SrAl₂ (No. 74), 3d5/2 core orbital of strontium by HSE06 -> Fermi-level-referenced binding energy (BE) 132.30 eV
RbMnCl3·2H2O (P-1) by r²SCAN+U -> net magnetization 0.00 μ_B/atom
AgInW₂O₈ (No. 13), p-type carriers by HSE06 + SOC (remark: The holes are so heavy that they may hop rather than move in bands, which the calculation assumes) -> S at carrier concentration 1e+18 cm⁻³ and T = 900 K 852 uV/K, S at carrier concentration 1e+19 cm⁻³ and T = 900 K 654 uV/K, S at carrier concentration 1e+20 cm⁻³ and T = 900 K 455 uV/K, S at carrier concentration 1e+21 cm⁻³ and T = 900 K 256 uV/K
brownmillerite La₂Co₂O₅ by r²SCAN+U -> average phonon frequency of the La atoms 123 1/cm, average phonon frequency of the Co atoms 212 1/cm, average phonon frequency of the O atoms 359 1/cm
layered perovskite K₂ZnF₄, T = 300 K by r2SCAN -> median mean free path of heat carriers 8.6 nm, κ-weighted median phonon speed 2.5 km s⁻¹, median relaxation time of heat-carrying phonons 2.6 ps
PbS2 (I4/mcm) by HSE06 + SOC -> carrier concentration n = p in the undoped material at room temperature 3e+16 cm^-3, carrier concentration n = p in the undoped material at 600 K 9.9e+17 cm^-3, carrier concentration n = p in the undoped material at 900 K 4.2e+18 cm^-3
BiTeI (No. 156) by r²SCAN+rVV10 and r²SCAN (remark: signs depend on the cell's orientation) -> e15 component of the piezoelectric stress tensor 0.10 C/m2, e22 component of the piezoelectric stress tensor -0.28 C/m2, e31 component of the piezoelectric stress tensor -0.16 C/m2, e33 component of the piezoelectric stress tensor -0.25 C/m2
YMoN₃ (No. 63), T = 300 K by r2SCAN -> lattice contribution to the thermal conductivity along a within one grain of size 100 nm 12 W m⁻¹ K⁻¹, lattice thermal conductivity along the b axis within a single 100 nm grain 4.0 W m⁻¹ K⁻¹, intragranular κ_lat along the c axis (grain size 100 nm) 8.9 W m⁻¹ K⁻¹
Ca₂Bi₁₀O₁₇ (No. 1) by r2SCAN (remark: signs depend on the cell's orientation) -> second-harmonic generation coefficient d33 -1.99 pm/V, second-harmonic generation coefficient d22 1.98 pm/V, second-harmonic generation coefficient d32 -1.84 pm/V, second-harmonic generation coefficient d12 1.66 pm/V, second-harmonic generation coefficient d11 -1.43 pm/V, second-harmonic generation coefficient d16 1.06 pm/V
ZrCoSi (No. 62) by r2SCAN -> phonon contribution to the Helmholtz free energy (T = 50 K) 43 meV per atom, phonon contribution to the Helmholtz free energy (T = 100 K) 42 meV per atom, phonon contribution to the Helmholtz free energy (T = 200 K) 29 meV per atom, phonon contribution to the Helmholtz free energy (T = 298 K) 7 meV per atom, phonon contribution to the Helmholtz free energy (T = 600 K) -101 meV per atom, phonon contribution to the Helmholtz free energy (T = 1000 K) -303 meV per atom
ordered Ga₀.₂₅Al₀.₇₅N (No. 8) by r2SCAN -> hole polaron binding energy (Fröhlich model) 174 meV, Fröhlich polaron binding energy Ep (electron) 69 meV
Mg₂CdZnO₄ (No. 121) by r2SCAN -> average phonon frequency of the Mg atoms 351 1/cm, average phonon frequency of the Cd atoms 127 1/cm, average phonon frequency of the Zn atoms 183 1/cm, average phonon frequency of the O atoms 437 1/cm